Calculations on (0001) cleavage through a layer of interstitial C in hexagonal cobalt (Co) (space group P63/mmc, #194) (C coverage 4.78 atoms nm⁻² or 1 per 4 primitive 1×1 cells, no net cell charge, cleavage through a 1.98 Å interlayer gap) with DFT (PBEsol) (remark: not checked against measurements) yield a change in relaxed cleavage energy per carbon atom (energy of segregation from the crystal to the cleaved surface, negative means embrittlement) of 0.09 eV, a relative change in relaxed cleavage energy compared with the pristine crystal of 1.4 % and a relaxed work of separation W_sep (both surfaces combined) of 5.14 J/m².